Computed values

Formula & Symmetry & Theory & Energy of formation [eV per atom] \\
\hline
ordered Mg$_{0.5}$Zn$_{0.5}$O & P3m1 & r²SCAN & -2.25 \\
zirconium titanium oxide ZrTi$_2$O & Cmmm & r2SCAN+rVV10 & -1.59 \\
magnesium germanium nitride & P$\bar{4}$m2 & r2SCAN+rVV10 & -0.70 \\
HfS2 & P63/mmc & optB86b-vdW & -1.43 \\
Mg2HfN2 & P-3m1 & r2SCAN+rVV10 & -1.33 \\
Al$_3$Ga$_2$Ir$_{12}$Sc$_6$Sn & P4/mmm & r²SCAN & -0.94 \\
GeMgN$_4$TiZn & I$\bar{4}$ & r²SCAN & -0.87 \\
BiPo5Te4 & R-3m & r2SCAN+rVV10 & -0.03 \\
Al2B3 & R-3m & r²SCAN & -0.03 \\
Li-Al compound LiAl$_7$ & P4/mmm & r²SCAN & -0.03 \\
Sc-Ti-Ru compound Sc$_3$TiRu$_4$ & Im$\bar{3}$m & r²SCAN & -0.63 \\
rhombohedral perovskite mercury titanate & R3c & r2SCANh & -2.10 \\